HSE06-D3(BJ)//r²SCAN+rVV10 predicts that the reaction O-Ti(C5H5)(NMe2)2* + O3 → O-Ti(NMe2)2(C5H5O3)* (oxidant's insertion; following O-H* + TiCp(NMe2)3 → O-Ti(C5H5)(NMe2)2* + HNMe2; the grafted Ti is bonded to one O of the surface) on α-cristobalite SiO2(101) with 4.9 single silanols per nm² (1.63 nm² cell) (remark: not checked against measurements; an electron probably moves on adsorption; the surface has already gained unpaired spins) has an adsorption energy before reaction, E(adsorbed) − E(separated) of -0.99 eV. r²SCAN+rVV10 gives the reaction GeH3SiH3(g) + H* → SiH3* + GeH4(g) (exchange with a surface group; the molecule's Si atom gives one of its own H atoms to the leaving group, and takes the surface's) at a surface Si atom on H:Si(001)-2×1 (2.36 nm² cell) (remark: not checked against measurements) an E(pre-reaction complex) − E(surface) − E(gas-phase reactant) of -0.36 eV, an energy of the separated products relative to the separated reactants of -0.15 eV, a ΔE_rxn from separated reactants to products still adsorbed on the surface of -0.29 eV and an energy cost of releasing the product molecule from the surface into the gas phase of 0.15 eV. RPBE//r²SCAN+rVV10 predicts that the etch step (*Ge)SiH2Cl + HF(g) → *GeH + SiH2ClF(g) (HF breaking the last Si-Ge back bond) on H-Ge(111) surface with each top Ge atom singly terminated (1.25 nm² cell) (remark: not checked against measurements) has an E_ads = E(surface + reactant) − E(surface) − E(reactant) of -0.04 eV, an energy of the separated products relative to the separated reactants of -1.12 eV, an E(adsorbed products) − E(separated reactants) of -0.94 eV and an energy required to desorb the volatile reaction product of -0.18 eV. RPBE//r²SCAN+rVV10 predicts that the reaction N-H* + AlH3(NMe3) → N-AlH2(NMe3)* + H2 (first ligand exchange) on NH2/NH-terminated β-Si3N4(0001) (6.0 and 6.0 nm⁻², respectively) (1.50 nm² cell) (remark: not checked against measurements) has an E(pre-reaction complex) − E(surface) − E(gas-phase reactant) of -0.12 eV, an energy of the separated products relative to the separated reactants of -0.26 eV, a ΔE_rxn from separated reactants to products still adsorbed on the surface of -0.25 eV and an energy cost of releasing the product molecule from the surface into the gas phase of -0.01 eV.